First-principles data

Q: What does HSE06 ΔSCF on r²SCAN+rVV10 geometries give for a Cl atom (bonded to Zr; one of 2 alike) of intact adsorbed ZrCl4 on (0001) surface of AlN with three fluorine atoms for every four outermost aluminum atoms (surface concentration Γ = 1.00 nm⁻²) (remark: its lab check passed, but had no case like this; the slab has an unscreened polarization field; the slab's own field lowers the top's lines by roughly 0.55 eV against the substrate's; a bond of the surface opens)?
A: The Cl 2p3/2 binding energy (referenced to the vacuum level of the adsorbate-free surface, calibrated to one measured line) is 204.90 eV.

Q: What does rev-vdW-DF2 give for the band of the C-H stretch of CH3 bonded to N (the lower in wavenumber of 2 such; 2 modes per cell) at the reacting site before the step NMe2* + H* → HNMe2 (earlier: HNMe2 dissociates at a bond to H) on pristine Rh(111) slab (cell area 1.0 nm²) (remark: not checked against measurements)?
A: The IIR per cell (E ⊥ surface) is 3.2 km/mol.

Q: What does DD-r²SCAN give for the complex formed by a Ga vacancy defect and a substitutional Zn impurity at the Ga site (v_Ga–Zn_Ga) in wurtzite GaN (total spin moment of 3 μB in the -1 charge state and 2 μB in the -2 charge state) (remark: the spin is unsure; the pair isn't bound at some charges)?
A: The transition level ε(−1/−2) measured from the VBM is 1.95 eV and the transition level ε(−1/−2) measured down from the CBM is 1.74 eV.

Task: estimate the DFT (PBEsol) result for a single Ag adatom on graphene under 3% of biaxial tension (remark: the same calculation in r2SCAN+rVV10 missed its lab check on metal adatoms).
Answer: energy change on adsorbing an isolated atom on the surface (negative if bound) -0.162 eV

Task: estimate the HSE06 hybrid DFT result for a substitutional Br impurity at the O site (Br_O) in corundum (Al2O3) (remark: a further charge may be stable; a lower state may be missing; the carriers may be the host's own; a charge may not be stable; this method missed its lab check).
Answer: upper limit of the stable charge-state range 3 e

Q: What does r2SCAN meta-GGA give for a freestanding [0001]-oriented nanowire, 1.25 nm in diameter, of hexagonal Re in P6_3/mmc (37 atoms per unit cell)?
A: The broken-bond fraction of the ideal bulk-truncated structure (bulk bonds ≤ 3.29 Å) is 20 % and the fraction of undercoordinated atoms in the ideal bulk-cut structure is 65 %.

Task: estimate the RPBE result for a Ge dangling bond (backed by two Ge and one O) near the interface of Al2O3 on Ge(001) (0.9 Å into the Ge from interface 1, the upper (001) face of Ge against Al2O3, total charge 0, reaction: Ge• + HCl → Ge-Cl + H) (remark: one path at one site in one model; the released atom ends up bonded, not free; not checked against measurements).
Answer: forward energy barrier 0.18 eV

Task: estimate the r2SCAN meta-GGA result for missing O atom near the interface of amorphous Al2O3 with amorphous SiO2 (z = 1.2 Å into amorphous Al2O3, with z = 0 at interface 1) (remark: one site in one model; a metastable level in HSE06; the glass itself may hold the carrier; the defect moves or rebonds away from this site; the same calculation in HSE06 missed its lab check).
Answer: E(0/-1) − EV, with EV of amorphous Al2O3 4.19 eV and E(-1/-2) − EV, with EV of amorphous Al2O3 4.15 eV